DFT results

| Compound | Symmetry | Method | Remark | Elastic constant (C11) [GPa] | Elastic constant (C12) [GPa] | Elastic constant (C13) [GPa] | Elastic constant (C22) [GPa] | Elastic constant (C23) [GPa] | Elastic constant (C33) [GPa] |
|---|---|---|---|---|---|---|---|---|---|
| monoclinic Bi2Si2O7 | No. 12 | DFT-r2SCAN | elastically unstable | 293 | 68.8 | 104 | 114 | 90.5 | 163 |